DFT results

1. NaNbO3 (R3c, no. 161): r²SCAN compression modulus 119 GPa; vs measured: NaNbO3 (Pbcm): bulk modulus 157.5 GPa (298 K)